Computed values

Within GGA-PBEsol, B$_3$PAsSb [P3m1, no. 156] is found to have a polycrystalline transverse sound velocity of 4.770 km/s and a Debye temperature (elastic) of 644.1 K.
Within GGA-PBEsol, Bi$_6$Ca$_4$O$_{13}$ [Amm2, no. 38] is found to have a polycrystalline transverse sound velocity of 1.957 km/s and a Debye temperature (elastic) of 258.6 K.
Al₂STeSe [Cc, #9] was studied in GGA-PBEsol, where its polycrystalline transverse sound velocity equals 2.215 km/s and its Debye temperature (elastic) equals 246.6 K.
BiSc$_6$Sb$_3$Te$_2$ [C2, no. 5] was studied in PET-OMat-S (machine-learned potential), where its polycrystalline transverse sound velocity equals 2.319 km/s and its Debye temperature (elastic) equals 260.0 K.
Within GGA-PBEsol, In$_2$PdLa [Fm$\bar{3}$m, no. 225] is found to have a polycrystalline transverse sound velocity of 0.945 km/s and a Debye temperature (elastic) of 113.4 K.
Within GGA-PBEsol, IrTaHf$_2$O$_8$ [Cmm2, no. 35] is found to have a polycrystalline transverse sound velocity of 2.852 km/s and a Debye temperature (elastic) of 419.0 K.
ordered Zr$_{0.25}$Ti$_{0.75}$AuAl [C2/m, no. 12] was studied in GGA-PBEsol, where its polycrystalline transverse sound velocity equals 2.484 km/s and its Debye temperature (elastic) equals 325.5 K.
Within SevenNet-0 (machine-learned potential), Co$_8$RhNi [P4/m, no. 83] is found to have a polycrystalline transverse sound velocity of 2.560 km/s and a Debye temperature (elastic) of 383.3 K.
Within GGA-PBEsol, Sn₃TeSeI₂ [Cm, #8] is found to have a polycrystalline transverse sound velocity of 1.360 km/s and a Debye temperature (elastic) of 138.3 K.
Within BLYP, RhNaKRbH$_6$ [P3m1, no. 156] is found to have a polycrystalline transverse sound velocity of 1.845 km/s and a Debye temperature (elastic) of 229.6 K.
ordered Mg$_{0.25}$Cd$_{0.5}$Hg$_{0.25}$S$_{0.25}$Se$_{0.75}$ [Pm, no. 6] was studied in MACE-MPA-0 (machine-learned potential), where its polycrystalline transverse sound velocity equals 1.661 km/s and its Debye temperature (elastic) equals 181.6 K.
Within HSE06, Ir2CuAl [Fm-3m] is found to have a polycrystalline transverse sound velocity of 2.813 km/s and a Debye temperature (elastic) of 396.4 K.
Within Stillinger-Weber (force field), Zn$_2$HgCd$_3$TeSe$_5$ [Cm, no. 8] is found to have a polycrystalline transverse sound velocity of 2.155 km/s and a Debye temperature (elastic) of 238.4 K.
ordered Hg$_{0.5}$Zn$_{0.5}$Se$_{0.5}$S$_{0.5}$ [Cc, no. 9] was studied in Stillinger-Weber (force field), where its polycrystalline transverse sound velocity equals 2.039 km/s and its Debye temperature (elastic) equals 236.2 K.
Cs$_2$TeICl$_5$ [I4mm, no. 107] was studied in GGA-PBEsol, where its polycrystalline transverse sound velocity equals 1.252 km/s and its Debye temperature (elastic) equals 127.8 K.
ordered In$_{0.2}$Al$_{0.8}$P$_{0.4}$Sb$_{0.6}$ [Cm, no. 8] was studied in PET-OMat-S (machine-learned potential), where its polycrystalline transverse sound velocity equals 2.755 km/s and its Debye temperature (elastic) equals 304.4 K.